Relaxed structures from a DFT study of Hf(MeCp)2(NH2) adsorbed on Hf/N-terminated HfN(100)

They can include metastable forms and reference structures, such as a clean host or a free molecule. Learned potentials proposed many of the starting structures, and made any amorphous part.

A slab (C12H16Hf61N61), relaxed in rev-vdW-DF2 with the first 60 atoms held:
150
Lattice="13.205 0 0 -6.2141 11.6514 0 0 0 27.5" pbc="T T F"
N 0.01 0 6
Hf 8.166 0.388 6
N 3.117 0.777 6
Hf 11.273 1.165 6
N 6.224 1.554 6
Hf 1.175 1.942 6
N 9.331 2.33 6
Hf 4.282 2.719 6
N -0.767 3.107 6
Hf 7.389 3.495 6
N 2.34 3.884 6
Hf 10.496 4.272 6
N 5.447 4.661 6
Hf 0.398 5.049 6
N 8.554 5.437 6
Hf 3.505 5.826 6
N -1.544 6.214 6
Hf 6.613 6.603 6
N 1.563 6.991 6
Hf -3.485 7.379 6
N 4.671 7.768 6
Hf -0.378 8.156 6
N 7.778 8.544 6
Hf 2.729 8.933 6
N -2.32 9.321 6
Hf 5.836 9.71 6
N 0.787 10.098 6
Hf -4.262 10.486 6
N 3.894 10.875 6
Hf -1.155 11.263 6
Hf 0.01 0 8.265
N 8.166 0.388 8.265
Hf 3.117 0.777 8.265
N 11.273 1.165 8.265
Hf 6.224 1.554 8.265
N 1.175 1.942 8.265
Hf 9.331 2.33 8.265
N 4.282 2.719 8.265
Hf -0.767 3.107 8.265
N 7.389 3.495 8.265
Hf 2.34 3.884 8.265
N 10.496 4.272 8.265
Hf 5.447 4.661 8.265
N 0.398 5.049 8.265
Hf 8.554 5.437 8.265
N 3.505 5.826 8.265
Hf -1.544 6.214 8.265
N 6.613 6.603 8.265
Hf 1.563 6.991 8.265
N -3.485 7.379 8.265
Hf 4.671 7.768 8.265
N -0.378 8.156 8.265
Hf 7.778 8.544 8.265
N 2.729 8.933 8.265
Hf -2.32 9.321 8.265
N 5.836 9.71 8.265
Hf 0.787 10.098 8.265
N -4.262 10.486 8.265
Hf 3.894 10.875 8.265
N -1.155 11.263 8.265
Hf 8.159 0.385 10.524
Hf 11.276 1.162 10.524
Hf 1.177 1.94 10.525
Hf 4.289 2.728 10.536
Hf 7.381 3.507 10.531
Hf 10.485 4.277 10.533
Hf 0.398 5.042 10.522
N 8.549 5.436 10.543
Hf 3.522 5.826 10.525
Hf -3.511 7.378 10.536
Hf -0.384 8.158 10.523
Hf 2.739 8.927 10.536
Hf 5.845 9.688 10.532
Hf -4.269 10.472 10.524
Hf -1.157 11.264 10.525
N 3.115 0.772 10.574
N 6.223 1.558 10.572
N 9.326 2.329 10.558
N -0.772 3.106 10.57
N 2.345 3.887 10.564
N 5.454 4.67 10.617
N -1.551 6.216 10.563
Hf 6.614 6.605 10.635
N 1.565 6.986 10.56
N 4.673 7.764 10.555
N 7.776 8.546 10.567
N -2.328 9.318 10.569
N 0.788 10.094 10.571
N 3.899 10.869 10.566
N -6.204 11.642 10.566
Hf 0.007 0.012 12.709
Hf 3.119 0.781 12.721
Hf 6.223 1.537 12.724
Hf 9.33 2.307 12.7
Hf -0.768 3.101 12.719
Hf 2.323 3.871 12.711
Hf 8.573 5.416 12.747
Hf -1.536 6.218 12.707
Hf 1.543 6.981 12.7
Hf -2.309 9.322 12.714
Hf 0.783 10.094 12.723
Hf 3.89 10.885 12.708
N 7.395 3.467 12.822
N 10.51 4.257 12.821
Hf 5.437 4.629 12.834
N 3.48 5.818 12.787
N -3.47 7.38 12.848
Hf 4.645 7.78 12.764
N 2.711 8.933 12.835
N 5.827 9.727 12.832
N -4.256 10.495 12.809
N 8.163 0.382 12.857
N 11.271 1.161 12.856
N 1.173 1.937 12.856
N 4.276 2.712 12.873
N 0.394 5.044 12.853
N -0.38 8.152 12.855
Hf 7.784 8.544 12.878
N -1.159 11.259 12.855
N 6.606 6.592 12.989
H 9.405 4.642 14.64
H 3.642 8.138 14.757
N 7.606 8.569 15.083
H 3.564 5.452 15.152
C 8.725 5.113 15.37
Hf 6.594 6.548 15.374
C 4.337 7.562 15.393
H 7.013 9.357 15.351
H 8.469 8.678 15.622
C 4.179 6.152 15.705
H 5.23 10.196 15.741
H 7.294 3.438 15.801
H -3.369 6.982 15.821
C 7.709 4.4 16.087
C 9.076 6.259 16.119
C 4.958 8.199 16.525
C 5.111 9.674 16.706
C 4.755 5.951 16.982
H 4.207 10.091 17.18
C 7.473 5.124 17.281
C 8.289 6.303 17.295
H 5.966 9.928 17.351
H 4.775 5.002 17.507
C 5.228 7.204 17.476
H 6.822 4.816 18.093
H 8.264 8.324 18.091
C 8.451 7.287 18.415
H 5.714 7.374 18.434
H -3.729 7.251 18.816
H 7.767 7.066 19.245

A slab (C12H16Hf61N61), relaxed in rev-vdW-DF2 with the first 60 atoms held:
150
Lattice="13.205 0 0 -6.2141 11.6514 0 0 0 27.5" pbc="T T F"
N 0.01 0 6
Hf 8.166 0.388 6
N 3.117 0.777 6
Hf 11.273 1.165 6
N 6.224 1.554 6
Hf 1.175 1.942 6
N 9.331 2.33 6
Hf 4.282 2.719 6
N -0.767 3.107 6
Hf 7.389 3.495 6
N 2.34 3.884 6
Hf 10.496 4.272 6
N 5.447 4.661 6
Hf 0.398 5.049 6
N 8.554 5.437 6
Hf 3.505 5.826 6
N -1.544 6.214 6
Hf 6.613 6.603 6
N 1.563 6.991 6
Hf -3.485 7.379 6
N 4.671 7.768 6
Hf -0.378 8.156 6
N 7.778 8.544 6
Hf 2.729 8.933 6
N -2.32 9.321 6
Hf 5.836 9.71 6
N 0.787 10.098 6
Hf -4.262 10.486 6
N 3.894 10.875 6
Hf -1.155 11.263 6
Hf 0.01 0 8.265
N 8.166 0.388 8.265
Hf 3.117 0.777 8.265
N 11.273 1.165 8.265
Hf 6.224 1.554 8.265
N 1.175 1.942 8.265
Hf 9.331 2.33 8.265
N 4.282 2.719 8.265
Hf -0.767 3.107 8.265
N 7.389 3.495 8.265
Hf 2.34 3.884 8.265
N 10.496 4.272 8.265
Hf 5.447 4.661 8.265
N 0.398 5.049 8.265
Hf 8.554 5.437 8.265
N 3.505 5.826 8.265
Hf -1.544 6.214 8.265
N 6.613 6.603 8.265
Hf 1.563 6.991 8.265
N -3.485 7.379 8.265
Hf 4.671 7.768 8.265
N -0.378 8.156 8.265
Hf 7.778 8.544 8.265
N 2.729 8.933 8.265
Hf -2.32 9.321 8.265
N 5.836 9.71 8.265
Hf 0.787 10.098 8.265
N -4.262 10.486 8.265
Hf 3.894 10.875 8.265
N -1.155 11.263 8.265
N 0.009 0.006 10.548
Hf 8.192 0.39 10.535
Hf 1.159 1.942 10.529
N 9.337 2.332 10.548
Hf 4.282 2.725 10.524
Hf 7.401 3.489 10.535
Hf 10.504 4.258 10.529
Hf 0.392 5.038 10.537
Hf 3.504 5.827 10.525
Hf 6.609 6.606 10.524
Hf -3.479 7.382 10.523
Hf -0.376 8.155 10.524
Hf 2.738 8.947 10.525
Hf 5.825 9.733 10.535
Hf -4.273 10.493 10.535
Hf -1.15 11.261 10.524
N 3.115 0.782 10.56
Hf 11.272 1.163 10.629
N 6.231 1.552 10.562
N -0.773 3.096 10.617
N 2.336 3.881 10.568
N 5.452 4.661 10.57
N 8.56 5.438 10.56
N -1.543 6.209 10.567
N 1.567 6.996 10.572
N 4.67 7.776 10.564
N 7.773 8.549 10.561
N -2.322 9.325 10.57
N 0.795 10.101 10.564
N 3.895 10.876 10.569
Hf 3.135 0.786 12.702
Hf 6.213 1.55 12.704
Hf 2.356 3.895 12.717
Hf 5.448 4.666 12.721
Hf 8.555 5.458 12.701
Hf -1.54 6.233 12.716
Hf 1.561 6.986 12.719
Hf 4.673 7.757 12.708
Hf 7.781 8.532 12.702
Hf -2.316 9.324 12.721
Hf 0.776 10.095 12.708
N 8.148 0.386 12.842
N 1.201 1.949 12.802
Hf 9.308 2.345 12.757
Hf -0.749 3.135 12.839
N 7.378 3.51 12.829
N 10.491 4.298 12.8
N 2.725 8.925 12.814
N 5.842 9.692 12.842
N -4.243 10.482 12.829
Hf -6.18 11.637 12.757
N 4.285 2.723 12.855
N 0.404 5.058 12.872
N 3.507 5.83 12.855
N 6.614 6.605 12.857
N -3.483 7.384 12.855
N -0.374 8.159 12.855
Hf 3.894 10.874 12.884
N -1.153 11.266 12.857
N 11.282 1.18 12.992
H 8.428 2.99 14.714
H -5.203 11.139 14.711
N 3.939 10.963 15.094
H 1.213 2.127 15.296
H 10.675 4.398 15.278
C 0.339 0.049 15.384
Hf 11.325 1.248 15.398
C 9.242 2.659 15.382
H 7.505 0.435 15.519
H 6.185 9.123 15.498
H 4.391 10.151 15.517
H 3.005 10.991 15.507
C 0.566 1.417 15.8
C 10.351 3.498 15.787
C 8.965 1.737 16.442
C 6.634 11.021 16.433
C 7.775 0.835 16.512
C 6.392 9.548 16.495
H 6.898 1.396 16.875
H 7.293 9.039 16.88
C -0.041 1.559 17.07
C 10.762 3.037 17.06
H 5.563 9.291 17.173
H 1.718 11.647 17.205
C 12.579 0.306 17.444
C 9.922 1.943 17.448
H 0.025 2.441 17.696
H -1.688 3.508 17.678
H 12.059 0.091 18.375
H 9.977 1.389 18.383

A slab (C12H16Hf61N61), relaxed in rev-vdW-DF2 with the first 60 atoms held:
150
Lattice="13.205 0 0 -6.2141 11.6514 0 0 0 27.5" pbc="T T F"
N 0.01 0 6
Hf 8.166 0.388 6
N 3.117 0.777 6
Hf 11.273 1.165 6
N 6.224 1.554 6
Hf 1.175 1.942 6
N 9.331 2.33 6
Hf 4.282 2.719 6
N -0.767 3.107 6
Hf 7.389 3.495 6
N 2.34 3.884 6
Hf 10.496 4.272 6
N 5.447 4.661 6
Hf 0.398 5.049 6
N 8.554 5.437 6
Hf 3.505 5.826 6
N -1.544 6.214 6
Hf 6.613 6.603 6
N 1.563 6.991 6
Hf -3.485 7.379 6
N 4.671 7.768 6
Hf -0.378 8.156 6
N 7.778 8.544 6
Hf 2.729 8.933 6
N -2.32 9.321 6
Hf 5.836 9.71 6
N 0.787 10.098 6
Hf -4.262 10.486 6
N 3.894 10.875 6
Hf -1.155 11.263 6
Hf 0.01 0 8.265
N 8.166 0.388 8.265
Hf 3.117 0.777 8.265
N 11.273 1.165 8.265
Hf 6.224 1.554 8.265
N 1.175 1.942 8.265
Hf 9.331 2.33 8.265
N 4.282 2.719 8.265
Hf -0.767 3.107 8.265
N 7.389 3.495 8.265
Hf 2.34 3.884 8.265
N 10.496 4.272 8.265
Hf 5.447 4.661 8.265
N 0.398 5.049 8.265
Hf 8.554 5.437 8.265
N 3.505 5.826 8.265
Hf -1.544 6.214 8.265
N 6.613 6.603 8.265
Hf 1.563 6.991 8.265
N -3.485 7.379 8.265
Hf 4.671 7.768 8.265
N -0.378 8.156 8.265
Hf 7.778 8.544 8.265
N 2.729 8.933 8.265
Hf -2.32 9.321 8.265
N 5.836 9.71 8.265
Hf 0.787 10.098 8.265
N -4.262 10.486 8.265
Hf 3.894 10.875 8.265
N -1.155 11.263 8.265
Hf 8.168 0.404 10.532
Hf 11.264 1.169 10.535
N 6.232 1.557 10.549
Hf 1.175 1.939 10.524
Hf 4.308 2.732 10.538
Hf 10.479 4.264 10.527
Hf 0.4 5.049 10.524
Hf 3.52 5.818 10.521
Hf 6.614 6.576 10.534
Hf -3.495 7.363 10.535
Hf -0.375 8.155 10.521
Hf 2.731 8.931 10.526
Hf 5.838 9.711 10.525
Hf -4.263 10.486 10.523
Hf -1.146 11.276 10.53
N 0.01 0 10.56
N 3.124 0.781 10.561
N 9.323 2.335 10.616
N -0.772 3.108 10.567
Hf 7.388 3.499 10.636
N 2.349 3.883 10.564
N 5.447 4.664 10.566
N 8.553 5.43 10.554
N -1.547 6.208 10.561
N 1.571 6.987 10.569
N 4.677 7.761 10.571
N 7.774 8.536 10.573
N -2.321 9.321 10.576
N 0.791 10.103 10.56
N 3.891 10.877 10.57
Hf 0.009 0.001 12.716
Hf 3.101 0.775 12.702
Hf -0.749 3.101 12.712
Hf 2.331 3.882 12.706
Hf -1.521 6.214 12.703
Hf 1.563 6.992 12.715
Hf 4.668 7.775 12.715
Hf 7.77 8.562 12.717
Hf -2.317 9.318 12.718
Hf 0.8 10.078 12.704
Hf 3.906 10.862 12.72
N 8.174 0.362 12.813
Hf 6.213 1.533 12.758
Hf 9.359 2.308 12.837
N 4.266 2.71 12.841
N 10.523 4.279 12.782
Hf 8.563 5.46 12.775
N 3.498 5.829 12.812
N 6.611 6.622 12.832
N -3.469 7.393 12.831
N -4.26 10.485 12.849
N -1.16 11.245 12.825
N 11.282 1.161 12.874
N 1.179 1.939 12.86
Hf 5.443 4.657 12.883
N 0.404 5.048 12.855
N -0.374 8.153 12.85
N 2.732 8.927 12.857
N 5.84 9.71 12.856
N 7.405 3.48 12.99
H 5.742 0.512 14.71
H 9.094 6.353 14.778
H 10.641 4.128 15.093
N 5.598 4.736 15.081
H 3.711 2.571 15.309
C 6.247 1.211 15.398
Hf 7.498 3.485 15.382
C 8.84 5.468 15.392
H 5.765 5.705 15.366
H 8.336 0.372 15.458
H 4.804 4.421 15.64
C 9.778 4.394 15.691
C 7.59 1.03 15.892
C 5.513 1.981 16.344
C 4.044 2.25 16.31
H 3.485 1.331 16.556
C 8.025 5.637 16.576
H 7.272 6.412 16.713
H 3.752 3.013 17.048
C 9.487 3.941 16.998
C 7.665 1.719 17.126
C 6.397 2.338 17.38
H 10.031 3.154 17.514
C 8.444 4.732 17.563
H 8.51 1.704 17.805
H 6.121 2.915 18.259
C 7.962 4.678 18.977
H 6.933 5.053 19.072
H 8.004 3.662 19.393
H 8.604 5.312 19.611

A slab (C12H16Hf61N61), relaxed in rev-vdW-DF2 with the first 60 atoms held:
150
Lattice="13.205 0 0 -6.2141 11.6514 0 0 0 27.5" pbc="T T F"
N 0.01 0 6
Hf 8.166 0.388 6
N 3.117 0.777 6
Hf 11.273 1.165 6
N 6.224 1.554 6
Hf 1.175 1.942 6
N 9.331 2.33 6
Hf 4.282 2.719 6
N -0.767 3.107 6
Hf 7.389 3.495 6
N 2.34 3.884 6
Hf 10.496 4.272 6
N 5.447 4.661 6
Hf 0.398 5.049 6
N 8.554 5.437 6
Hf 3.505 5.826 6
N -1.544 6.214 6
Hf 6.613 6.603 6
N 1.563 6.991 6
Hf -3.485 7.379 6
N 4.671 7.768 6
Hf -0.378 8.156 6
N 7.778 8.544 6
Hf 2.729 8.933 6
N -2.32 9.321 6
Hf 5.836 9.71 6
N 0.787 10.098 6
Hf -4.262 10.486 6
N 3.894 10.875 6
Hf -1.155 11.263 6
Hf 0.01 0 8.265
N 8.166 0.388 8.265
Hf 3.117 0.777 8.265
N 11.273 1.165 8.265
Hf 6.224 1.554 8.265
N 1.175 1.942 8.265
Hf 9.331 2.33 8.265
N 4.282 2.719 8.265
Hf -0.767 3.107 8.265
N 7.389 3.495 8.265
Hf 2.34 3.884 8.265
N 10.496 4.272 8.265
Hf 5.447 4.661 8.265
N 0.398 5.049 8.265
Hf 8.554 5.437 8.265
N 3.505 5.826 8.265
Hf -1.544 6.214 8.265
N 6.613 6.603 8.265
Hf 1.563 6.991 8.265
N -3.485 7.379 8.265
Hf 4.671 7.768 8.265
N -0.378 8.156 8.265
Hf 7.778 8.544 8.265
N 2.729 8.933 8.265
Hf -2.32 9.321 8.265
N 5.836 9.71 8.265
Hf 0.787 10.098 8.265
N -4.262 10.486 8.265
Hf 3.894 10.875 8.265
N -1.155 11.263 8.265
Hf 8.156 0.391 10.535
Hf 11.273 1.162 10.524
Hf 1.201 1.956 10.538
Hf 7.371 3.487 10.525
Hf 10.498 4.273 10.524
Hf 0.413 5.041 10.521
Hf 3.506 5.8 10.533
Hf 6.602 6.586 10.536
Hf -3.483 7.378 10.521
Hf -0.376 8.154 10.527
Hf 2.73 8.934 10.525
Hf 5.834 9.708 10.523
Hf -4.253 10.499 10.53
Hf -1.154 11.278 10.533
N 0.016 0.004 10.56
N 3.125 0.78 10.551
N 6.215 1.558 10.614
N 9.326 2.332 10.565
Hf 4.281 2.721 10.636
N -0.759 3.106 10.562
N 2.341 3.888 10.566
N 5.446 4.653 10.562
N 8.55 5.431 10.561
N -1.536 6.21 10.569
N 1.57 6.984 10.57
N 4.667 7.758 10.574
N 7.777 8.544 10.576
N -2.317 9.326 10.561
N 0.784 10.1 10.571
N 3.893 10.874 10.559
Hf 9.35 2.324 12.708
Hf -0.776 3.105 12.705
Hf 8.576 5.438 12.703
Hf -1.544 6.214 12.715
Hf 1.561 6.998 12.715
Hf 4.664 7.785 12.719
Hf 7.78 8.539 12.718
Hf -2.308 9.302 12.705
Hf 0.798 10.085 12.722
Hf 3.892 10.875 12.715
Hf 6.983 11.649 12.7
Hf 3.103 0.755 12.762
Hf 6.252 1.527 12.836
N 1.157 1.933 12.84
N 7.415 3.501 12.768
Hf 5.456 4.684 12.783
N 0.39 5.052 12.814
N 3.505 5.844 12.828
N 6.628 6.614 12.837
N 5.838 9.707 12.849
N -4.269 10.466 12.821
N -1.149 11.236 12.816
N 8.176 0.385 12.875
N 11.276 1.162 12.86
Hf 2.333 3.879 12.881
N 10.501 4.271 12.855
N -3.482 7.376 12.85
N -0.375 8.15 12.858
N 2.732 8.933 12.856
N 4.298 2.704 12.984
H -3.685 11.417 14.716
H 5.938 5.561 14.859
H 7.559 3.379 15.004
N 2.534 3.994 15.072
H 0.568 1.91 15.284
H 2.756 4.963 15.317
C 3.049 0.447 15.408
Hf 4.394 2.685 15.373
C 5.729 4.64 15.434
H -1.106 11.193 15.488
C 6.703 3.573 15.64
H 1.748 3.733 15.67
C 4.377 0.221 15.915
C 2.338 1.26 16.338
C 0.88 1.583 16.29
H 0.285 0.687 16.537
C 4.953 4.71 16.66
H 7.5 1.12 16.919
C 6.525 3.047 16.943
H 4.183 5.444 16.884
H 0.61 2.361 17.02
C 4.474 0.929 17.135
C 3.23 1.599 17.374
C 7.431 2.023 17.549
H 8.452 2.431 17.635
C 5.462 3.757 17.559
H 5.316 0.9 17.814
H 2.98 2.205 18.242
H 7.111 1.726 18.557
H 5.072 3.559 18.557
